DFT results

cubic Mg3CdTe4 (space group P-43m, #215), platinum atom occupying a magnesium lattice site (Pt(Mg)), alloy with an ordered atomic arrangement | r²SCAN+rVV10 | closest platinum–tellurium distance, charge state -1: 2.67 Å | off-center distance of the Pt dopant, charge state -1: 0.02 Å | closest platinum–tellurium distance, charge state -2: 2.65 Å | off-center distance of the Pt dopant, charge state -2: 0.02 Å